Within r2SCAN+rVV10, the band of the Hf-Cl stretch of Cl bonded to Hf (one mode per cell) at the reacting site after the step HfCl4 → HfCl3* + Cl* on bare α-quartz SiO2(0001), closed by siloxane bridges (in-plane cell area of 1.4 nm²) (remark: the product may have lower forms) is found to have a bond length averaged over the stretching bonds of 2.305 Å and a bond-projected interatomic force constant in Cartesian coordinates of 15.1 eV/Å².
Within DFT (PBEsol), the band of the Ge-H stretch of GeH bonded to Ge and two Si (one mode per cell) at the reacting site after the step SbH3(g) → SbH2* + H* (at the two atoms of one dimer (bare Ge and bare Ge)) on Si(001)-(2×1) surface terminated with hydrogen except at the reaction site (in-plane cell area of 2.4 nm²) (remark: the product may have lower forms) is found to have a bond length averaged over the stretching bonds of 1.548 Å.
The band of the symmetric N-H stretch of hydrogen-bonded NH2 bonded to Si (the lower in wavenumber of 2 such; 2 modes per cell) at the reacting site after the step N-MoF5* + N2H4 → N-MoF4(NHNH2)* + HF (earlier: MoF6 binds at N-H and loses F as HF; one surface proton had also moved) on β-Si3N4(0001) with 6.0 NH2 and 6.0 NH per nm² (1.5 nm² cell) was studied in DFT (PBEsol) (remark: the product may have lower forms), where its bond length averaged over the stretching bonds equals 1.028 Å.
Within rev-vdW-DF2, the band of the O-H stretch of weakly hydrogen-bonded OH bonded to two Al and Hf (2 modes per cell) at the reacting site after the step O-H* + O-HfCl3* → (O)2HfCl2* + HCl (earlier: HfCl4 binds at O-H and loses Cl as HCl) on hydroxylated α-Al2O3(0001), with 15.3 bridging OH per nm² (1.4 nm² cell) (remark: the product may have lower forms) is found to have a bond length averaged over the stretching bonds of 0.981 Å.